Formula & Symmetry & Method & Remark & Formation energy per atom [eV per atom] \\
\hline
YZrCu2 & Amm2 & BEEF-vdW & doubtful: it includes the strain energy of another functional's geometry & -0.1 \\
Ti$_{3}$Mo$_{2}$Zn & Cmmm & hybrid DFT (HSE06) & doubtful: it includes the strain energy of another functional's geometry & -0.1 \\
Cd$_{5}$OSe$_{4}$ & I$\bar{4}$m2 & r²SCAN+D3(BJ) & - & -0.8 \\
KLiO & Cmce & MS2 & doubtful: it includes the strain energy of another functional's geometry & -1.5 \\